DFT results

formula; space group; method; result
Zr4S7Se; R3m; PBE; "density 3.799 g/cm³; mean distance to the nearest neighbour 2.585 Å; lattice constant a 7.473 Å; lattice constant c 18.12 Å; mean distance from the Zr site to its 6 nearest neighbours 2.593 Å"
GeSc4Te7; P-3m1; rVV10; "density 5.230 g/cm³; mean distance to the nearest neighbour 2.920 Å; lattice constant a 4.190 Å; lattice constant c 23.92 Å; mean distance from the Sc site to its 6 nearest neighbours 2.976 Å"
Hf2ZrNbO8; C222; r²SCAN; "density 6.708 g/cm³; mean distance to the nearest neighbour 2.043 Å; lattice constant a 5.652 Å; lattice constant b 10.39 Å; lattice constant c 5.642 Å; mean distance from the Nb site to its 6 nearest neighbours 2.043 Å"
Sn4Pb9Si3; P3m1; PBEsol; "density 7.199 g/cm³; mean distance to the nearest neighbour 2.772 Å; lattice constant a 4.560 Å; lattice constant c 31.05 Å; mean distance from the Pb site to its 4 nearest neighbours 2.895 Å"